At the r2SCAN level, Be2SiO4 (space group R-3) (remark: without LO-TO splitting) shows a highest zone-center phonon frequency of 1031 cm⁻¹.

At the r2SCAN level, OsV₆Si (space group Pm3̄) shows a net magnetic moment of 0.00 μB per atom.

According to r²SCAN+rVV10, BiPO4 (space group I41/amd) has a formation energy of -2.11 eV per atom. Experiment gives BiPO4 (monoclinic, P21/c) a formation enthalpy of -1173 kJ/mol.

At the r2SCAN level, KAg3Se2 (space group P-3m1) shows a density of 4.84 g/cm³, an energy above competing phases of 32 meV/atom and a cohesive energy of 2.90 eV/atom.

According to PBE, InYCaTe₃ (space group Imm2) has a volume of 33.4 Å³ per atom.

At the r2SCAN level, RbH₄Cl₅ (space group I4̄) shows a density of 1.88 g/cm³, an energy above competing phases of 14 meV/atom and a cohesive energy of 2.58 eV/atom.

According to r²SCAN+rVV10, magnesium cyanamide (space group I4̄2d) has a volume of 7.6 Å³ per atom.

At the r2SCAN level, ZrRuTe (space group F-43m) shows a static dielectric constant of 25.9.

According to r2SCAN, 2H-cadmium iodide (remark: without LO-TO splitting) has a highest zone-center phonon frequency of 134 cm⁻¹.

At the PBEsol level, SrPo₆Te₂ (space group P4/nmm) shows a net magnetic moment of 0.00 μB per atom.

According to a learned potential, which relaxed it where DFT didn't, Al₂Pd₄MgSi (space group P4/mmm) has a volume, as a learned potential alone relaxes it of 14.06 Å³ per atom, a formation energy, as a learned potential alone relaxes it of -0.786 eV per atom and an energy above rivals, as a learned potential alone relaxes it of 52 meV per atom.

According to r²SCAN+rVV10, MgHgBr2 (space group R-3m) has a formation energy of -1.21 eV per atom.

According to HSE06, Sr2OF2 (space group P-3m1) has a calculated least direct gap of 5.88 eV.

According to r2SCAN, Hf₂SmCsO₆ (space group Pmc2₁) (remark: 4f moments left out) has a net magnetic moment of 0.00 μB per atom.

At the r²SCAN+rVV10 level, RhTlSe₂ (space group R3̄m) shows a volume of 22.3 Å³ per atom.

At the optB86b-vdW level, TaPbS₂ (space group P6̄m2) shows a volume of 20.5 Å³ per atom.